Simulation summary

cesium yttrium actinium oxide (Cs3YAc2O6) (C2/m) was studied in r²SCAN, where its electron effective mass equals 0.55 mₑ.

Ti4Ta2Ga3C3 (C2/c) was studied in r²SCAN, where its Ti 3d projected DOS at the Fermi level (states/eV per Ti atom) equals 0.64, its Ta 5d projected DOS at the Fermi level (states/eV per Ta atom) equals 0.51, its Ga 4s projected DOS at the Fermi level (states/eV per Ga atom) equals 0.013, its Ga 4p projected DOS at the Fermi level (states/eV per Ga atom) equals 0.12 and its C 2p projected DOS at the Fermi level (states/eV per C atom) equals 0.023.

zirconium diarsenide (P4/nmm) was studied in r²SCAN, where its C11 equals 199 GPa, its C12 equals 94.4 GPa, its C13 equals 61.1 GPa, its C33 equals 229 GPa, its C44 equals 29.3 GPa and its C66 equals 99.1 GPa.

Within r2SCAN+rVV10, intermetallic ZrSnBi (P4/nmm) is found to have an unscreened intraband plasma energy of 4.30 eV, a minimum unscreened plasma energy over polarizations of 2.42 eV, a lowest-energy plasmon of 15.95 eV, a solar-weighted absorptance of an optically thick sample of 48 %, a visible transmittance T_vis at a film thickness of 10 nm of 19 % and a width of the photon-energy range with hyperbolic dispersion of 0.00 eV.